Calculated properties

We ran RPBE + transition-state theory with r2SCAN vibrations on Pd2Si (space group P-62m) (0.2 at.% excess Pd) (remark: the same calculation in r2SCAN missed its lab check on diffusion in compounds; the vibrations may not be converged with the k-points; a lower path may exist; may not be converged with the cell's size; the crystal distorts easily, so it may depend on the cell; may be far off, as the crystal is nearly unstable) and found that its log10 of the net-transport (not tracer) diffusivity of Si in cm²/s at 100 °C (in the basal plane) is -31.5, its log10 of the net-transport (not tracer) diffusivity of Si in cm²/s at 300 °C (in the basal plane) is -22.3 and its log10 of the net-transport (not tracer) diffusivity of Si in cm²/s at 400 °C (in the basal plane) is -19.8.